{"compound": "Ni₂InBi", "space_group": "Immm", "method": "MACE-MPA-0 (machine-learned potential)", "formation energy [eV/atom]": 0.14}
{"compound": "Hf2WMo2C5", "space_group": "R-3m", "system": "-2% biaxial strain in the (0001) plane", "method": "GGA-PBEsol", "density of states within about 0.2 eV of the Fermi level [states/eV per atom]": 0.488, "energy relative to the unstrained cell [meV/atom]": 15.44, "mean in-plane stress, positive in tension [GPa]": -10.33}